Computed values

RPBE on rescaled r2SCAN geometries gives a free-standing (0001) nanofilm (thickness 1.48 nm) of VSi2 [P6_222, #180] (7-monolayer film, J ∥ [10-10], 300 K) (remark: not checked against measurements) a ballistic electrical conductance per unit transverse length of 5.97 G₀/nm, a ballistic conductance normalised to cross-sectional area of 0.310 ×10¹⁵ S/m², a ballistic G/A as a fraction of the bulk value of 0.755, a conductivity normalised by its bulk value at the same constant τ of 0.786 and a relative contribution of the majority spin channel to the total ballistic conductance of 44 %. hybrid DFT (HSE06) gives the hydrogen-titanium pair (H_i–Ti_Hf) in ferroelectric orthorhombic HfO2 (charge -2, spin 1/2, about C1 symmetry, nucleus: Hf with 7 O at 2.05 to 2.22 Å, 3.4 Å from the atom with the most spin) (remark: hardly checked against measurements for such a metal; the electron may be partly the host's own; the isotropic part lacks core polarization) a Hf-177 isotropic HFCC of 5.59 MHz and a dipolar ¹⁷⁷Hf hyperfine coupling constant T (A∥ = a_iso + 2T) of -0.14 MHz. RPBE on r2SCAN geometries predicts that Si on Rh's site in RhAl [Pm-3m] (remark: not checked against measurements) has a heat of solution of silicon (references: bulk Si and bulk Rh) of 3.39 eV. BEEF-vdW on rev-vdW-DF2 geometries predicts that an ordered monolayer of the phosphonic acid C6H7O3P (R-PO(OH)2 → RPO3H* + H*, R = phenyl, H* on a surface anion) on bare tetragonal SrTiO3(001), SrO-ended (Γ = 2.2 molecules nm⁻², 2/cell) (remark: not checked against measurements; protons moved, so the layer isn't quite the equation's product; includes a rearrangement of the surface) has an average reaction energy per adsorbate (uncoated surface and gas as reference, negative = favourable) of -3.42 eV. optB86b-vdW on r2SCAN geometries gives vacancy-mediated bismuth diffusion in Cu [Fm-3m, #225] (substitutional on the Cu site, paired with V_Cu) (remark: not checked against measurements) an activation energy for migration in three dimensions of 0.84 eV, a highest saddle-point energy for solute jumps, relative to the most stable solute–vacancy pair of 0.24 eV and an impurity–vacancy binding energy (positive if attractive) of 0.59 eV. rev-vdW-DF2 gives a stack of MoS2, WS2 and WS2 (bottom to top) in AbA CaC BcB stacking (stacking notation starts at the bottom, capitals mark anions, common in-plane lattice imposed on the layers) (remark: not checked against measurements; this method probably binds layers somewhat too strongly) an interlayer binding energy E_b per interface of 22.48 meV/Å². DFT (r2SCAN) gives an extra Mo atom in amorphous TiSi2O6 (charge +2, mean over cells' lowest sites) (remark: this method missed its lab check; a learned potential made the glass) a distance from Mo to its nearest neighbor of 2.00 Å. r2SCAN with semicore states gives an O atom (bonded to 1 In and 2 Ga at 1.84 to 2.18 Å) in amorphous mixed oxide of indium, gallium and zinc in the atomic proportions 1:3:2 (defect-free, melt-quenched sample 6) (remark: such values missed their lab check; a learned potential made the glass) a ¹⁷O quadrupolar coupling constant C_Q of -3.64 MHz. harmonic transition-state theory on rev-vdW-DF2 gives the reaction Ir(cod)(Cp)* → Ir(cyclo[CCHCHCHCH])(cod)* + H* on Ir(211) precovered with 1.6 (Cp) per nm² (1.82 nm² cell, cod: 1,5-cyclooctadiene) (remark: this method missed its lab check on clean surfaces' barriers; the barrier may be far too high, as the path may not begin at the reactant's lowest pose; any barrier to entering the layer is left out; may be too fast, as any rise to the separated fragments isn't counted) a log10 of the reactive sticking probability at 300 °C, assuming no blocking by the layer of 0.0. transition-state theory on HSE06-D3(BJ)//r2SCAN+rVV10 with a ωB97M-V cluster correction predicts that the etch step (*O)Si(OH)3 + H2O(g) + NH3(g) → *OH + NH3(g) + Si(OH)4(g) (H2O breaking the last Si-O back bond, with NH3 as the proton's relay; once the site has reacted with 2 H2O) on a-SiO2 (4.1 OH/nm²) (Si site with initial Si-O bond lengths of 1.60, 1.61, 1.63 and 1.64 Å, cleavage of the 1.63 Å bond, 1.45 nm² surface cell) (remark: r2SCAN+rVV10 missed its lab check on barriers; a higher saddle may lie on the way; one patch of a glass that a learned potential made; one site of one small amorphous model; the products lie above the transition state; the reference surface relaxed to a lower form; the surface is metastable, as it has a lower form) has a log base 10 of the per-second reaction rate constant of the adsorbed species at 25 °C of -9.6, a log base 10 of the per-second reaction rate constant of the adsorbed species at 250 °C of -0.3 and a log base 10 of the per-second reaction rate constant of the adsorbed species at 600 °C of 4.7. LDA on r2SCAN+rVV10 geometries gives a shorted capacitor of polar (Pca21) HfO2 (001) between Re(0001) electrodes (8 cation planes thick, hcp Re strained to fit the film, abrupt single-domain model, polarization counted from cubic fluorite) (remark: the same calculation in HSE06 missed its lab check; the electrode is strained by up to 5.3%) an electron SBH at the interface on the tail side of the polarization vector of 1.18 eV, a Schottky barrier for electrons Φ_Bn (P toward the contact) of 2.41 eV, a φ_Bp at the interface where P points from the electrode into the film of 3.20 eV and a depth of the valence-band maximum below the electrode Fermi level (P toward the interface) of 1.97 eV. DFT (r2SCAN) gives an O atom (bonded to 3 Ga; 3.33 Å from the defect) at interstitial H (charge -1; as a hydroxyl; nearest metals Ga at 2.4 Å, Ga at 2.5 Å, Ga at 2.6 Å, Ga at 2.6 Å and Ga at 2.9 Å) in amorphous Ga-Zn oxide (Ga:Zn = 5:1) (remark: not checked against measurements; a learned potential made the glass; metals trap two of the electrons; includes a lasting rearrangement of the glass; without the cell's charged background, about 0.2 eV higher per unit of positive charge; with the core hole its sign may differ) a ΔE_B(O 1s, initial state) with respect to the pristine-film O average of 0.29 eV and a defect-induced initial-state shift in the O 1s binding energy of the same atom of 0.17 eV.